Calculated properties

1. MoOBr3 adsorbed on Mo/Si-terminated tetragonal MoSi2(110): r2SCAN+rVV10//rev-vdW-DF2 (remark: the same calculation in rev-vdW-DF2 missed its lab check) chemisorption or physisorption energy (negative if bound) -5.04 eV, formation energy relative to Mo(s), HBr(g), H2O(g) and H2(g) -5.81 eV
2. c-CH2CH2CH2CH2CHCH/Ir(211): r2SCAN+rVV10//rev-vdW-DF2 (remark: the same calculation in rev-vdW-DF2 missed its lab check) chemisorption or physisorption energy (negative if bound) -2.48 eV, formation energy w.r.t. CH4(g) + H2(g) 3.43 eV
3. tBuCOOH adsorbed on 4H-SiC(0001), with one OH on each top Si atom, coverage 1.02 per nm², intact: HSE06-D3//r2SCAN+rVV10 (remark: not checked against measurements; an idealized termination) E_slab+ads − E_slab − E_ads,free -0.72 eV
4. H2 adsorbed on silicon (100)-(2×1) with one NH2 and one H on every dimer, the NH2 groups lined up on the same side of the row, coverage 0.85 per nm², intact: ωB97M-V//r2SCAN+rVV10 (remark: not checked against measurements) E_slab+ads − E_slab − E_ads,free -0.07 eV
5. ZrCp(NMe2)3 adsorbed on α-quartz SiO2(0001) with 9.7 geminal silanols per nm², coverage 0.70 per nm², intact: HSE06-D3//r2SCAN+rVV10 (remark: the same calculation in r2SCAN+rVV10 missed its lab check) E_slab+ads − E_slab − E_ads,free -0.84 eV
6. (3-dimethylaminopropyl)dimethylindium adsorbed on amorphous InGaZnO4 with 6.9 OH per nm², coverage 0.86 per nm², intact: r2SCAN+rVV10 (remark: not checked against measurements; partly dissociated, with a bond stretched by over 18%; one small patch, and a learned potential made the glass; the surface is metastable, as it has a lower form; a bond of the surface opens) E_slab+ads − E_slab − E_ads,free -1.24 eV
7. B-precovered Mo(110) (23.2 B per nm²) with adsorbed MoF4, 1.12 nm² cell: r2SCAN+rVV10//rev-vdW-DF2 (remark: the same calculation in rev-vdW-DF2 missed its lab check on clean surfaces; an adsorbed state may be short-lived; a ligand has nearly left the adsorbed molecule) chemisorption or physisorption energy (negative if bound) -3.19 eV, change in adsorbate binding energy from the clean surface (positive = weakened, negative = strengthened) 1.31 eV
8. HfCp(NMe2)3 adsorbed on bare Cu(111), coverage 0.67 per nm², intact: rev-vdW-DF2 (remark: the same calculation in r2SCAN+rVV10 missed its lab check) E_slab+ads − E_slab − E_ads,free -0.99 eV